First-principles data

rSCAN run on HfN₈Zr₇ [I4/mmm], Sn substituting for Zr (site 3 of 3), dopant: Sn, 7.14% finished: DOS within ~0.4 eV of EF = 0.334 states/eV per atom
DFT-PBE run on C₂Pb₃Si, two-dimensional structure finished: DOS within ~0.4 eV of EF = 0.310 states/eV per atom